Formula & Symmetry & System & Theory & Remark & Formation energy [eV] \\
\hline
MgLa2Ni4Sb3 & P-4m2 & neutral La vacancy, 30-atom cell, from the pure elements & DFT-LDA & doubtful: it includes the strain energy of another functional's geometry & 4.22 \\
V3Pd4 & P6/mmm & neutral Pd vacancy (14-fold site), 28-atom cell, Pd-rich & DFT (r2SCAN) & - & 2.15 \\
Al3 Cu1 Nb2 & No. 166 & neutral Cu-on-Al antisite, 24-atom supercell, referenced to the pure elements & DFT (r2SCAN) & - & 0.90 \\
AgCu2Al5 & Cm & neutral Cu vacancy (next to 7 Al and 5 Cu), 24-atom cell, from the pure elements & SCAN+rVV10 & doubtful: it includes the strain energy of another functional's geometry & 1.07 \\
Ni7Cu2 & P-62m & neutral Ni vacancy (13-fold site), 27-atom cell, Cu-rich & SOGGA & doubtful: it includes the strain energy of another functional's geometry & 1.88 \\
Cr2 Ni1 Te4 & No. 141 & neutral Cr-on-Ni antisite, 28-atom supercell, referenced to the pure elements & DFT-LDA & doubtful: it includes the strain energy of another functional's geometry & 0.68 \\
Al2 As1 Ga1 P2 & No. 8 & neutral Cu in an interstitial position, 36-atom supercell, referenced to the pure elements & TM & doubtful: it includes the strain energy of another functional's geometry & 1.79 \\
Al1 N3 Sc1 Y1 & No. 156 & neutral Sc vacancy defect (site 1 of 2), 48-atom supercell, referenced to the pure elements & DFT (PBEsol) & doubtful & 9.50 \\